Computed values

Crystal & Space group & lab value & Theory & Remark & Result \\
\hline
intermetallic Zr₅Tl & Cmmm & - & OFR2 & - & density of states within about 0.2 eV of the Fermi level 1.179 states/eV per atom \\
L12 ZrPt3 & Pm-3m & ZrPt3 (P63/mmc): formation enthalpy = -552 kJ/mol (298 K) & RPA@r2SCAN & - & energy of formation -1.1 eV/atom \\
LuGaO₃ (lutetium gallium oxide) & Imma & - & WC & - & calculated band gap 3.3 eV \\
Pb6ZnSTe6 & R3m & - & PET-OMAD-S (machine-learned potential) & - & shear modulus (Hill average) 10.52 GPa; Young's modulus (Hill average) 29.24 GPa; elastic constant C11 50.60 GPa; elastic constant C12 42.73 GPa; elastic constant C13 36.52 GPa; elastic constant C33 65.71 GPa \\
S₂SnTaTe₂ & P3m1 & - & r2SCAN+D3(BJ) & - & volume 25 Å³/atom \\
B₃N & Cmmm & - & LAK & doubtful: it includes the strain energy of another functional's geometry & energy of formation 0.5 eV/atom \\
Au₄Sn₂BiSb (gold tin bismuth antimonide) & Fmmm & - & GGA-PBEsol & - & density of states within about 0.4 eV of the Fermi level 0.465 states/eV per atom \\
MgMnRh2 & R-3m & - & HSEsol & - & calculated band gap 0.0 eV \\